First-principles data

| crystal | symmetry | case | functional | cell volume per atom [Å³ per atom] |
|---|---|---|---|---|
| InGaPAs | R3m, no. 160 | - | GFN1-xTB (tight binding) | 24 |
| Hf3Ti3N4 | R32, no. 155 | pressurized to 8 GPa | DFT (r2SCAN) | 12 |
| VNbO4 | Cmmm, no. 65 | under biaxial strain of -0.5% in the (001) plane | DFT-PBE | 11 |
| HfMo3N4 | P-3m1 | -1.5% biaxial strain in the (0001) plane | DFT (r2SCAN) | 10 |